Crystal, System, Method, Remark, SAM formation energy per molecule vs the unfunctionalized surface and gas-phase precursor (negative if exothermic) [eV]
bare anatase TiO2(101), "ordered monolayer of the sulfonic acid C4H10O3S (R-SO3H → RSO3* + H*, R = butyl, H* on a surface anion), 5.17 molecules per nm², 2 per cell", optB88-vdW on rev-vdW-DF2 geometries, not checked against measurements, -1.97